DFT results

r2SCAN + spin-orbit coupling gives Zn$_3$GaRhO$_6$ (R3m) a valence-band spin splitting of 0.00 meV and an energy separation of the spin-split conduction bands of 0.00 meV.
DFT (r2SCAN) gives KAsO$_3$ (potassium metaarsenate) (P$\bar{1}$) an electron DOS mass m$_{de}$ of 0.63 m_0, a N$_c$ at 300 K of 1.2e+19 per cm³, a splitting between the lowest and second-lowest conduction bands of 0.96 eV, a hole effective mass m$_p$* of 17 m_0, a m*$_{DOS}$,h of 16 m_0 and an effective valence band density of states (300 K) of 1.6e+21 per cm³.
r2SCAN+rVV10 gives Cs$_4$CaSn$_3$Cl$_{12}$ (Im$\bar{3}$m) an average Cs Bader charge of 0.90 e, an average Ca Bader charge of 1.58 e, an average Sn Bader charge of 1.35 e and an average Cl Bader charge of -0.77 e.
DFT (r2SCAN) gives CaYIr4 (F-43m) a mean Bader atomic volume of calcium of 11.9 Å³, a mean Bader atomic volume of yttrium of 14.2 Å³ and a mean Bader atomic volume of iridium of 20.2 Å³.
DFT (r2SCAN) predicts that Sr$_5$PtAg (P2$_1$/m) has a 5d orbital population per Pt atom (occupied states) of 9.6, a normalized first moment of the occupied Pt 5d projected density of states about E$_F$ of -2.88 eV, a 4d orbital population per Ag atom (occupied states) of 9.9 and a normalized first moment of the occupied Ag 4d projected density of states about E$_F$ of -5.03 eV.
DFT (r2SCAN) predicts that CuAu2 (I4/mmm) has a formation enthalpy of -0.05 eV/atom.
r2SCAN+U predicts that NiInF$_6$ (P$\bar{1}$) has a C$_{45}$ of -0.5 GPa, a C$_{46}$ of -13.2 GPa and a C$_{56}$ of -25.6 GPa.
DFT (r2SCAN) gives Ti$_3$Fe (Immm) a formation enthalpy of -0.08 eV/atom.
hybrid DFT (HSE06) predicts that Na$_2$(SH)Br (P2$_1$/m) has a computed E$_{gap}$ of 4.49 eV.
DFT (r2SCAN) gives Dy$_5$S$_7$ (C2/m) an absorption cross section per unit volume of a small sphere in water from 400 to 700 nm of 2.6 μm²/μm³ and an absorption cross section per unit volume of a small sphere in water from 700 to 1350 nm of 11 μm²/μm³.
DFT (r2SCAN) gives Cm$_2$AuP$_2$O (C2/m) a ΔE$_f$ with SOC of -1.748 eV/atom and a N(E$_F$) including spin-orbit coupling of 0.03 per eV per atom.
DFT (r2SCAN) predicts that ZrTa2Ru (Immm) has a 4d orbital population per Zr atom (occupied states) of 3.0, a normalized first moment of the occupied Zr 4d projected density of states about E$_F$ of -2.48 eV, a 5d orbital population per Ta atom (occupied states) of 4.0, a normalized first moment of the occupied Ta 5d projected density of states about E$_F$ of -2.11 eV, a 4d orbital population per Ru atom (occupied states) of 7.3 and a normalized first moment of the occupied Ru 4d projected density of states about E$_F$ of -2.89 eV.